Simulation summary

formation of 2 O* from surface-bound O2 on the (10-15) facet of Ru with C2H5 already adsorbed at an areal density of 5.9 nm⁻², 1.35 nm² cell by harmonic transition-state theory on optB88-vdW//rev-vdW-DF2 (remark: the same calculation in rev-vdW-DF2 missed its lab check on clean surfaces' barriers; it may split as it lands; the layer has a lower arrangement that the search missed; the layer rearranges into a higher form than its reference, and a lower one may exist; the search may have missed a lower arrangement of the layer) => log10(k1/s⁻¹), forward step, T = 200 °C 12.3, log10(k1/s⁻¹), forward step, T = 300 °C 12.4, log10(k1/s⁻¹), forward step, T = 400 °C 12.5
the reaction Mo(CH3NCH2)(N(CH3)2)3* → Mo(N(CH3)2)3* + CH3NCH2* on Mo(110) by harmonic transition-state theory on rev-vdW-DF2 (remark: this method missed its lab check on barriers) => log10(k1/s⁻¹), forward step, T = 200 °C 8.8, log10(k1/s⁻¹), forward step, T = 300 °C 9.7, log10(k1/s⁻¹), forward step, T = 400 °C 10.3, log₁₀(k_−1/s⁻¹), reverse step, per site with θ = 1 for each reacting adsorbate, T = 300 °C -1.0
the reaction CH2C(CH)O* → CH2C(C)O* + H* on Rh(111) by harmonic transition-state theory on RPBE//rev-vdW-DF2 => log10(k1/s⁻¹), forward step, T = 200 °C 12.6, log10(k1/s⁻¹), forward step, T = 300 °C 12.9, log10(k1/s⁻¹), forward step, T = 400 °C 13.1, log₁₀(k_−1/s⁻¹), reverse step, per site with θ = 1 for each reacting adsorbate, T = 300 °C 11.8
the reaction CH3CH* → CH3* + CH* on Ir(111) by harmonic transition-state theory on r2SCAN+rVV10//rev-vdW-DF2 (remark: the same calculation in rev-vdW-DF2 missed its lab check on barriers) => log10(k1/s⁻¹), forward step, T = 200 °C 4.0, log10(k1/s⁻¹), forward step, T = 300 °C 5.5, log10(k1/s⁻¹), forward step, T = 400 °C 6.7, log₁₀(k_−1/s⁻¹), reverse step, per site with θ = 1 for each reacting adsorbate, T = 300 °C -0.4
dissociation of adsorbed MoO(NH)(OH)Cl2 into adsorbed Mo(NH)(OH)Cl2 and O on Mo/N-terminated β-Mo2N(001) by harmonic transition-state theory on rev-vdW-DF2 (remark: this method missed its lab check on barriers) => log10(k1/s⁻¹), forward step, T = 200 °C -1.2, log10(k1/s⁻¹), forward step, T = 300 °C 1.3, log10(k1/s⁻¹), forward step, T = 400 °C 3.1